DFT results

RPBE on r2SCAN geometries predicts that nitrogen-vacancy-assisted migration of nitrogen-site cobalt in tetragonal AlN$_2$Ti (space group I4$_1$/amd) (an ordered alloy) (remark: not checked against measurements) has a solute-vacancy binding energy (positive if they attract) of 0.99 eV. r2SCAN+rVV10 predicts that the etch step (*Ge)2SiF2 → the surface without it + SiF2(g) (SiF2 leaving; once the site has reacted with 1 F2; Ge in place of three of the site's Si neighbours) on Si(100)-(2×1), with one F on each dimer atom (1.18 nm² cell) has a zero-point correction to the reaction energy (to the separated products) of -0.10 eV. DD-PBE0 on HSE06 geometries gives the C$_\text{O}$–V$_\text{O}$ pair in monoclinic zirconia (space group P2$_1$/c) (charge -1, spin 1/2, on the O site with 4 Zr at a mean 2.21 Å and the O site with 3 Zr at a mean 2.09 Å, about C1 symmetry, nucleus: Zr with 7 O at 2.06 to 2.28 Å, 3.39 Å from the atom with the most spin) a net spin on the atom (in its Voronoi cell) of 0.007 electrons. HSE06-D3(BJ)//r2SCAN+rVV10 with a ωB97M-V cluster correction gives the etch step (*O)2SiF2 + PF3(g) → (*O)SiF3 + *OPF2 (PF3 breaking the Si-O back bond; once the site has reacted with 1 HF) on OH-terminated SiO$_2$(101) (α-cristobalite, single silanols, 4.9 OH nm⁻²) (1.63 nm² cell) (remark: r2SCAN+rVV10 missed its lab check on barriers) an activation barrier (from the adsorbed state) of 1.97 eV, a transition-state energy (relative to the separated reactants) of 1.69 eV, a reverse barrier of 1.26 eV and an overall barrier (largest rise from any state to a later one) of 1.97 eV. LC-ωPBE-D3(BJ)/SMD//B3LYP-D4 with no outer waters predicts that the reaction [Cu(H$_2$O)$_4$]⁺ + C$_3$H$_6$NO$_3$⁻ ⇌ [Cu(C$_3$H$_6$NO$_3$)(H$_2$O)$_2$] + 2 H$_2$O in aqueous solution (ligand, in any protonation state: L-serinate) (remark: the same calculation in ωB97M-V/SMD missed its lab check; the method's mean absolute error on like measurements is 8.8 log units; a structure keeps a stray imaginary mode) has a log10 of the binding constant at 25 °C of 10.9. r2SCAN gives the intrinsic-type stacking fault on the (111) plane of cubic gallium phosphide (space group F-43m) (in a short supercell) an expansion normal to the fault of 0.032 Å. rev-vdW-DF2 predicts that the elementary step SiClF$_2$* → SiF$_2$* + Cl* on the Si-terminated (011) surface of MnP-type RhSi (axes b < a < c) (remark: not checked against measurements) has a reaction energy (each species adsorbed separately) of -0.45 eV. r2SCAN with half a core hole predicts that the O atom (of those within 4 Å) whose 1s level changes most at an O vacancy (charge +2) in amorphous 2:1:1 indium-gallium-zinc oxide (remark: such values missed their lab check; a learned potential made the glass; some sites aren't minima in HSE06; some sites include a lasting rearrangement of the glass) has an onset of the O K-edge absorption (where the cross-section reaches 0.25 Mb, with 1 eV broadening, calibrated to ZnO's measured peak, mean over 16 sites) of 531.48 eV, an onset of the O K-edge absorption (where the cross-section reaches 0.25 Mb, with 1 eV broadening, calibrated to ZnO's measured peak, lowest of 16 sites) of 530.27 eV, an onset of the O K-edge absorption (where the cross-section reaches 0.25 Mb, with 1 eV broadening, calibrated to ZnO's measured peak, highest of 16 sites) of 532.92 eV, a scatter (1σ) of the onset of the O K-edge absorption (over 16 sites) of 0.58 eV, a centroid of the O K-edge absorption (over 528 to 548 eV, with 1 eV broadening, calibrated to ZnO's measured peak, mean over 16 sites) of 538.70 eV and a centroid of the O K-edge absorption (over 528 to 548 eV, with 1 eV broadening, calibrated to ZnO's measured peak, lowest of 16 sites) of 538.07 eV. r2SCAN+rVV10 gives the etch step HF(g) → F (on 1 Zn) + H (on 1 O) (HF splitting its H-F bond, starting over Zn and O) on bare wz-ZnO(10-10) slab (1.34 nm² cell) (remark: charges from the smooth valence density) a total Bader charge of the atoms that came from the gas (with the products adsorbed) of -0.06 e. HSE06 on r2SCAN geometries gives an O atom (bonded to 2 In; 3.81 Å from the defect) at an O vacancy (charge 0; the missing O was bonded to 3 In; nearest metals In at 1.8 Å, In at 2.0 Å, In at 2.0 Å, Ga at 3.2 Å and In at 3.6 Å) in a-InGaO (In:Ga = 1:1) (remark: such values missed their lab check; a learned potential made the glass) a quadrupole coupling C_Q of ¹⁷O of 6.13 MHz. r2SCAN gives an O atom (bonded to 1 In, 1 Ga and 1 Zn; 3.93 Å from the defect) at interstitial H (charge +1; as a hydroxyl; nearest metals Zn at 2.4 Å, Ga at 2.5 Å, Zn at 2.6 Å, Zn at 2.8 Å and Zn at 2.9 Å) in amorphous 1:3:6 indium-gallium-zinc oxide (remark: such values missed their lab check; a learned potential made the glass; the sign means little, as η is near 1) a quadrupole coupling C_Q of ¹⁷O of 4.79 MHz and a field-gradient asymmetry η of 0.97. scalar-relativistic r2SCAN gives a single gas-phase pair of neutral Ag and W atoms (lowest electronic state found, relative to the separate atoms) (remark: not checked against measurements; lacks spin-orbit coupling, which matters here) an interaction energy (1.8 Å apart) of 6.088 eV, an interaction energy (2 Å apart) of 1.488 eV, an interaction energy (2.2 Å apart) of -0.514 eV and an interaction energy (2.4 Å apart) of -1.300 eV.